Task: estimate the HSE06 result for a thin film exposing the (110) face of cadmium oxide (ca. 11 Å thick) (remark: doubtful: this k-mesh is coarse for a metal).
Answer: ionization potential 5.40 eV

Task: estimate the rev-vdW-DF2 result for sulfur at the oxygen position (S_O) in a sheet of nickel dioxide (1 in every 24 substituted) (remark: doubtful).
Answer: ionization potential 7.91 eV